First-principles data

bare (100)-oriented germanium surface with asymmetric dimers in a primitive (2×2) pattern, O atom (bonded to 2 H, and to Ge of the surface) of intact adsorbed H2O, surface concentration Γ = 0.78 nm⁻²; r²SCAN on r²SCAN+rVV10 geometries; Bader effective charge of oxygen in the ground state: -1.22 e; Bader charge on O in the core-hole state, including the charge of the hole: -0.96 e; change in adsorbate Bader electron population from the ground state to the core-hole state (overestimates electron transfer): 0.34
uncoated RuAl(110) substrate, ordered monolayer of the thiol C11H24OS (R-SH → RS* + ½ H2, R = 11-hydroxyundecyl), areal density 3.19 nm⁻², 2-molecule supercell; optB88-vdW on rev-vdW-DF2 geometries (remark: not checked against measurements; r2SCAN+rVV10's magnetism here may be an artefact; noisy by about 0.05 eV); surface work function prior to functionalisation: 4.92 eV
4H-carborundum [No. 186], niobium replacing silicon (NbSi), 4H polytype, charge 0, spin 1/2, on the quasi-cubic site of Si, about C1 symmetry, nucleus: Nb with 4 C at 2.02 to 2.12 Å, part of the defect and with the most spin; PBEsol on HSE06 geometries (remark: not checked against measurements; not fully relaxed); eQV_zz/h of the ⁹³Nb nucleus: -50.6 MHz
amorphous SiO2 with 4.1 Si-CH3 per nm², Hf atom (in C12H28HfO4; bonded to 4 O, and to O of the surface) of reacted Hf(OiPr)4 (split into C9H21HfO3 (on O) and C3H7O (on Si)), coverage 0.34 per nm²; PBEsol ΔSCF on r²SCAN+rVV10 geometries (remark: not checked against measurements; one small patch, and a learned potential made the glass; other products may be lower; less sure for a transition metal in a compound); core-level Hf 4f7/2 binding-energy shift (relative to Hf bonded to 4 O in gaseous Hf(OiPr)4): 0.00 eV
initially bare amorphous HfO₂ surface with O replaced by 2 F (0.8 per nm²), recoil ejection of Hf from the surface, 0 K, 1.19 nm² cell, one trajectory: Hf kicked outward along the normal with 19.77 eV, 5 Hf-O and 1 Hf-F bonds to the surface, 1.08 Å below the topmost atom; r²SCAN molecular dynamics (remark: a learned potential made the glass); potential energy change ΔV at 12.97 fs along the trajectory: 2.11 eV; potential energy change ΔV at 23.71 fs along the trajectory: 4.16 eV; potential energy change ΔV at 37.94 fs along the trajectory: 6.19 eV; potential energy change ΔV at 51.05 fs along the trajectory: 6.74 eV; potential energy change ΔV at 67.38 fs along the trajectory: 8.69 eV; potential energy change ΔV at 84.94 fs along the trajectory: 11.15 eV
amorphous mixed oxide of indium, gallium and zinc in the atomic proportions 1:3:6, Zn atom (bonded to 4 O; 1.85 Å from the defect) at an O vacancy (charge 0; the missing O was bonded to 1 Ga and 3 Zn; nearest metals Ga at 1.4 Å, Zn at 1.7 Å, Zn at 1.8 Å, Zn at 2.5 Å and Zn at 3.5 Å); HSE06 on r²SCAN geometries (remark: such values missed their lab check; a learned potential made the glass); ⁶⁷Zn quadrupole coupling constant (C_Q): 23.3 MHz
a-SiCN:H (21 at.% H, Si₄₆N₃₂C₂₆H₂₈), reaction Si-H + HCl → Si-Cl + H2 of one molecule with one Si-H bond, at one typical bond of length 1.5 Å, where the Si under attack is bound to H at 1.50 Å and three C at 1.82, 1.84 and 1.88 Å, and the departing H to 1 Si; r²SCAN+rVV10 (remark: the glass is a bond-switching model; other bonds change too; this glass's gap and easiest reactions may be those of defects); ΔZPE of the pre-reaction complex (vs. free molecule + bare glass): 0.08 eV; ΔE_ZPE at the TS (vs. free gas + empty glass): 0.01 eV
reaction Ru(CH2CHCHCH2)(PhEt)* → Ru(cyclo[C(CHCH3)CHCHCHCHCH])(CH2CHCHCH2)* + H* on Ru(10-11), PhEt: ethylbenzene; rev-vdW-DF2 (remark: this method missed its lab check; an adsorbate's ring lies on the surface, and has nearly left its metal); intrinsic activation energy of the surface step, from the adsorbed reactant: 0.59 eV